Calculated properties

When In incorporated on the Sn sublattice (InSn) in SnThTe<sub>3</sub> (Pnma, no. 62) is calculated with r2SCAN+rVV10, the room-temperature emission bandwidth is 0.26 eV and the defect electron-phonon coupling strength (Huang-Rhys S) is 21.9.